{"formula": "NbSSe", "sg": "P-6m2", "xc": "GFN1-xTB (tight binding)", "DOS within ~0.4 eV of E_F [states/eV per atom]": 1.070}
{"formula": "MoW2TaSe8", "sg": "P3m1", "xc": "r2SCAN+rVV10", "DOS within ~0.4 eV of E_F [states/eV per atom]": 0.189}
{"formula": "Si3Ge5", "sg": "P1", "xc": "TPSS", "DOS within ~0.4 eV of E_F [states/eV per atom]": 0.151}
{"formula": "L12 Cu3Al", "xc": "DFT-PBEsol", "remark": "doubtful", "DOS within ~0.4 eV of E_F [states/eV per atom]": 0.301}
{"formula": "RuHfSr2O6", "sg": "I4/m", "xc": "LAK", "DOS within ~0.4 eV of E_F [states/eV per atom]": 0.241, "DOS spin polarization near E_F [%]": -99.88, "largest single-site spin moment (m_max) [Bohr magnetons]": 1.429}
{"formula": "MnSi2", "sg": "I4/mcm", "xc": "DFT-PBE", "DOS within ~0.4 eV of E_F [states/eV per atom]": 0.660}
{"formula": "TaP4", "sg": "C2/c", "case": "neutral P vacancy (V_{P}) (next to 3 P and 1 Ta), calculated in a cell of 30 atoms", "xc": "DFT-PBEsol", "DOS within ~0.4 eV of E_F [states/eV per atom]": 0.402}
{"formula": "NbTa2N3", "sg": "Pmc21", "case": "neutral H interstitial (H_{i}), calculated in a cell of 24 atoms", "xc": "BLYP", "DOS within ~0.4 eV of E_F [states/eV per atom]": 0.177}
{"formula": "rock salt HfN", "sg": "Fm-3m", "xc": "vdW-DF-cx", "DOS within ~0.4 eV of E_F [states/eV per atom]": 0.293}
{"formula": "AuSb2", "sg": "Pa-3", "case": "Ga substituting for Au, 1 in 8", "xc": "DFT-PBE", "DOS within ~0.4 eV of E_F [states/eV per atom]": 0.390}
{"formula": "Ru3Al2Si", "sg": "P-3m1", "xc": "LAK", "DOS within ~0.4 eV of E_F [states/eV per atom]": 0.459}
{"formula": "WMo2VS8", "sg": "Pmm2", "case": "As substituting for S (next to 1 Mo and 2 W), 6.25% As", "xc": "GFN1-xTB (tight binding)", "DOS within ~0.4 eV of E_F [states/eV per atom]": 0.605}